Relaxed structures from a DFT study of an adlayer of dmbd on Al/Ru-terminated RuAl(110)

They can include metastable forms and reference structures, such as a clean host or a free molecule. Learned potentials proposed many of the starting structures, and made any amorphous part.

A slab (Al56C48H80Ru56), relaxed in rev-vdW-DF2 with the first 56 atoms held:
240
Lattice="14.6617 0 0 -4.8872 12.0953 0 0 0 25" pbc="T T F"
Al 3.665 0 6
Al 10.996 0 6
Ru 1.222 0.864 6
Ru 8.553 0.864 6
Al 6.109 1.728 6
Al 13.44 1.728 6
Ru 3.665 2.592 6
Ru 10.996 2.592 6
Al 1.222 3.456 6
Al 8.553 3.456 6
Ru -1.222 4.32 6
Ru 6.109 4.32 6
Al 3.665 5.184 6
Al 10.996 5.184 6
Ru 1.222 6.048 6
Ru 8.553 6.048 6
Al -1.222 6.912 6
Al 6.109 6.912 6
Ru 3.665 7.776 6
Ru 10.996 7.776 6
Al 1.222 8.639 6
Al 8.553 8.639 6
Ru -1.222 9.503 6
Ru 6.109 9.503 6
Al -3.665 10.367 6
Al 3.665 10.367 6
Ru 1.222 11.231 6
Ru 8.553 11.231 6
Al 0 0 8.116
Al 7.331 0 8.116
Ru 4.887 0.864 8.116
Ru 12.218 0.864 8.116
Al 2.444 1.728 8.116
Al 9.774 1.728 8.116
Ru 0 2.592 8.116
Ru 7.331 2.592 8.116
Al 4.887 3.456 8.116
Al 12.218 3.456 8.116
Ru 2.444 4.32 8.116
Ru 9.774 4.32 8.116
Al 0 5.184 8.116
Al 7.331 5.184 8.116
Ru -2.444 6.048 8.116
Ru 4.887 6.048 8.116
Al 2.444 6.912 8.116
Al 9.774 6.912 8.116
Ru 0 7.776 8.116
Ru 7.331 7.776 8.116
Al -2.444 8.639 8.116
Al 4.887 8.639 8.116
Ru 2.444 9.503 8.116
Ru 9.774 9.503 8.116
Al 0 10.367 8.116
Al 7.331 10.367 8.116
Ru -2.444 11.231 8.116
Ru 4.887 11.231 8.116
Ru 1.201 0.847 10.22
Ru 8.532 0.847 10.22
Ru 3.66 2.587 10.232
Ru 10.991 2.587 10.232
Al 1.253 3.467 10.212
Al 8.584 3.467 10.212
Ru -1.198 4.294 10.225
Ru 6.133 4.294 10.225
Al 3.692 5.188 10.216
Al 11.023 5.188 10.216
Ru 1.217 6.041 10.204
Ru 8.548 6.041 10.204
Al -1.232 6.89 10.23
Al 6.099 6.89 10.23
Ru 3.659 7.784 10.175
Ru 10.989 7.784 10.175
Al 1.232 8.659 10.211
Al 8.563 8.659 10.211
Ru -1.234 9.509 10.224
Ru 6.097 9.509 10.224
Al -3.646 10.385 10.226
Al 3.684 10.385 10.226
Ru 1.223 11.225 10.232
Ru 8.554 11.225 10.232
Al 3.672 0.002 10.264
Al 11.003 0.002 10.264
Al 6.062 1.697 10.255
Al 13.393 1.697 10.255
Al 2.498 1.571 12.203
Al 9.829 1.571 12.203
Al 4.878 3.436 12.245
Al 12.209 3.436 12.245
Al 2.48 6.902 12.166
Al 9.811 6.902 12.166
Al -2.426 8.547 12.181
Al 4.905 8.547 12.182
Al -0.078 10.481 12.236
Al 7.253 10.481 12.235
Al 7.27 0.035 12.26
Al 14.601 0.035 12.26
Ru 0.077 2.63 12.283
Ru 7.408 2.63 12.283
Al -0.08 5.281 12.318
Al 7.251 5.281 12.317
Ru 0.09 7.848 12.284
Ru 7.421 7.848 12.284
Ru 2.335 4.247 12.428
Ru 9.666 4.247 12.428
Ru 4.811 6.047 12.421
Ru 12.142 6.047 12.421
Ru 2.397 9.47 12.454
Ru 9.728 9.47 12.454
Ru 5 0.984 12.676
Ru 12.331 0.983 12.677
Ru -2.552 11.1 12.741
Ru 4.779 11.1 12.74
H 2.212 6.097 14.018
H 9.545 6.095 14.018
H 0.246 2.8 14.13
H 7.579 2.798 14.13
H 0.73 7.714 14.113
H 8.063 7.713 14.113
C 1.24 3.436 14.159
C 8.573 3.434 14.159
C 3.3 6.324 14.209
C 10.633 6.323 14.21
C 1.363 8.688 14.171
C 8.696 8.687 14.171
H -3.607 11.473 14.249
H 3.724 11.472 14.248
H 4.181 3.471 14.267
H 11.514 3.471 14.267
C -1.049 5.291 14.311
C 6.282 5.287 14.31
H -2.781 9.694 14.252
H 4.551 9.692 14.253
C 4.533 2.413 14.364
C 11.866 2.413 14.365
H -1.432 4.273 14.403
H 5.902 4.267 14.4
H -1.193 8.924 14.414
H 6.14 8.924 14.412
C -1.673 9.912 14.45
C 5.659 9.912 14.448
H 1.899 11.524 14.441
H 9.229 11.523 14.441
C 13.277 0.149 14.475
C 2.08 0.189 14.538
C 5.946 0.15 14.474
C 9.412 0.188 14.537
H 1.989 2.728 14.533
H 9.321 2.728 14.534
H 1.493 1.103 14.644
H 8.825 1.103 14.644
H 3.593 1.905 14.631
H 10.926 1.905 14.632
H -1.797 6.021 14.622
H 5.531 6.014 14.622
H 0.707 9.458 14.59
H 8.04 9.458 14.591
H 3.656 5.394 14.665
H 10.989 5.393 14.665
H 0.197 11.592 14.753
H 7.528 11.591 14.753
C 2.479 8.512 15.112
C 9.811 8.511 15.114
C 1.086 4.448 15.226
C 8.418 4.448 15.225
C 0.104 5.397 15.225
C 7.434 5.395 15.224
C 3.32 7.415 15.182
C 10.652 7.413 15.184
C 5.452 2.275 15.536
C 12.784 2.274 15.536
C 6.15 1.126 15.593
C 13.481 1.125 15.594
C -1.49 10.651 15.672
C 5.842 10.651 15.671
C -2.089 11.898 15.713
C 5.243 11.898 15.712
H -0.519 7.314 15.947
H 6.809 7.313 15.944
H 1.862 10.343 16.067
H 9.194 10.342 16.068
H 2.895 3.72 16.159
H 10.227 3.722 16.159
C 0.058 6.451 16.295
C 7.387 6.45 16.293
C 2.528 9.499 16.252
C 9.86 9.497 16.253
H 4.968 4.205 16.404
H 12.3 4.204 16.405
C 2.015 4.324 16.404
C 9.346 4.325 16.403
H 4.699 6.306 16.433
H 12.031 6.304 16.435
C 4.154 7.254 16.426
C 11.486 7.252 16.427
H -3.79 9.887 16.439
H 3.54 9.89 16.437
H 0.369 0.015 16.622
H 7.701 0.018 16.621
H 1.054 6.802 16.596
H 8.383 6.802 16.594
H -2.453 8.069 16.558
H 4.876 8.071 16.557
C 5.389 3.236 16.696
C 12.722 3.235 16.697
H -0.274 9.159 16.675
H 7.057 9.157 16.674
C 6.907 0.738 16.832
C 14.237 0.736 16.833
H 2.384 1.622 16.809
H 9.717 1.621 16.808
H 2.364 5.291 16.789
H 9.693 5.292 16.789
C -0.831 10.075 16.894
C 6.501 10.074 16.893
C 2.856 0.644 16.956
C 10.188 0.643 16.955
H -0.94 3.429 17.116
H 6.389 3.429 17.116
H 1.5 3.82 17.245
H 8.832 3.819 17.244
H -0.448 6.072 17.204
H 6.881 6.071 17.202
H 2.194 9.024 17.195
H 9.525 9.023 17.197
H 3.899 0.81 17.265
H 11.231 0.808 17.264
H 0.03 1.611 17.322
H 7.362 1.613 17.32
H 3.515 7.272 17.329
H 10.848 7.271 17.33
H -0.135 10.792 17.353
H 7.199 10.791 17.351
H 4.766 2.843 17.522
H 12.1 2.842 17.523
H 6.242 0.275 17.588
H 13.571 0.273 17.589
H -1.582 9.836 17.672
H 5.75 9.837 17.671
H 2.348 0.15 17.804
H 9.679 0.15 17.803
